DFT results

## gas-phase proton-transfer reaction SiH2Cl2 + CH3CH2OH → SiH2ClOCH2CH3 + HCl
transition-state theory with Eckart tunneling on ωB97M-V//ωB97X-D3(BJ) results
remark: this method missed its lab check on rates; part of the path wasn't followed, so the barrier may be higher
log10(k_∞/cm³ molecule⁻¹ s⁻¹) at 100 °C: -19.4
log10(k_∞/cm³ molecule⁻¹ s⁻¹) at 200 °C: -18.5
log10(k_∞/cm³ molecule⁻¹ s⁻¹) at 300 °C: -17.8
log10(k_∞/cm³ molecule⁻¹ s⁻¹) at 400 °C: -17.3

## 2×1 reconstruction of the clean Si(001) surface, reaction AsH2C(CH3)3(g) → AsHC(CH3)3* + H* (dissociative adsorption) at neighbouring atoms of two dimers in one row (bare Si and bare Si), 2.36 nm² cell
HSE06-D3(BJ)//r2SCAN+rVV10 results
remark: r2SCAN+rVV10 missed its lab check on barriers; the path was followed in a higher electronic state
E_a (relative to the adsorbed state): 0.49 eV

## CO adsorbed on Si-terminated NbSi2(10-12) precovered with 13.7 Si per nm², 1.53 nm² cell
r2SCAN+rVV10//rev-vdW-DF2 results
remark: the same calculation in rev-vdW-DF2 missed its lab check on clean surfaces; the surface itself rearranges; the layer has a lower arrangement that the search missed
binding energy to the surface (negative if bound): -1.42 eV
change in adsorption energy relative to the clean surface (positive = weaker binding): 0.04 eV

## Mo((CH3)3CN)2Cl2* -> Mo((CH3)3CN)Cl2* + (CH3)3CN* on Mo(110) with 14.3×10¹⁴ Zn cm⁻² preadsorbed, 1.75 nm² cell
optB88-vdW//rev-vdW-DF2 results
remark: the same calculation in rev-vdW-DF2 missed its lab check on clean surfaces' barriers; the barrier may be far too high, as the top wasn't joined to the reactant; no saddle, as the path falls straight to the products
maximum energy along the proposed reaction path, relative to the gas-phase reactant: -0.49 eV

## amorphous indium gallium oxide with an atomic In:Ga ratio of 1:1, O atom (neighbours Ga at 1.88 Å (which has 4 O), In at 2.04 Å (4 O), In at 2.18 Å (5 O); 2.31 Å from the defect) at an O vacancy holding one H (charge +1; as H on metal; the missing O was bonded to 3 In and 1 Ga; nearest metals In at 2.0 Å, In at 2.1 Å, Ga at 2.4 Å, In at 2.6 Å and In at 3.8 Å)
HSE06 ΔSCF on r2SCAN geometries results
remark: not checked against measurements; a learned potential made the glass; without the cell's charged background, about 0.2 eV higher per unit of positive charge
O 1s chemical shift in binding energy, referenced to the average of all O sites in the defect-free film: 0.29 eV

## hexagonal La2O3 in P-3m1, C on the La site (CLa), net spin 0 μB at charge -1 and 1 μB at charge -2, in a metastable form at charge -1
HSE06 + one-dimensional multiphonon theory results
remark: it has rearranged away from the named sites; one charge is never the lowest (negative U); the same atoms are lower as another defect; from an extrapolated curve; such values missed their lab check badly, and real capture can be far faster
σ_n (direct multiphonon, 300 K, q = -1): 6.7e-16 cm²
σ_n (direct multiphonon, 150 K, q = -1): 2.6e-16 cm²
σ_n (direct multiphonon, 450 K, q = -1): 9.8e-16 cm²
nonradiative electron capture coefficient at 300 K, direct multiphonon emission, for a center initially in charge state -1: 7.7e-09 cm³/s
thermal activation energy of σ_n near 300 K, electron capture at q = -1: 0.03 eV

## antiferrodistortive SrTiO3, Co on the Ti site (CoTi), charge 0, spin 1/2, about C1 symmetry, nucleus: O with 1 Ti at 1.92 Å, 1 Co at 1.94 Å and 4 Sr at 2.67 to 2.78 Å, 1.94 Å from the atom with the most spin
PBEsol on HSE06 geometries results
remark: some of the distortion may be the host's own
a_iso(¹⁷O): -1.33 MHz
axial component of the ¹⁷O hyperfine tensor, (A∥ − A_iso)/2: -4.42 MHz
¹⁷O quadrupole coupling constant: -4.34 MHz
Voronoi spin population of the atom: 0.019 electrons

## Si dangling bond backed by three C near the nitrided SiO2/4H-SiC interface on the polar faces, 0.7 Å into the 4H-SiC from interface 1, the Si face, (0001), of 4H-SiC against nitrided SiO2, total charge 0, reaction: Si-H + HCl → Si-Cl + H2
r2SCAN + transition-state theory with a kT/h prefactor results
remark: one path at one site in one model; not checked against measurements
log10(k_f/s⁻¹) with zero-point energy correction at 125 °C: 0.2
log10(k_f/s⁻¹) with zero-point energy correction at 400 °C: 5.6